{"formula": "rhombohedral Ti8Ta6Al intermetallic", "sg": "R-3", "xc": "r2SCAN", "volume [Å^3/atom]": 17}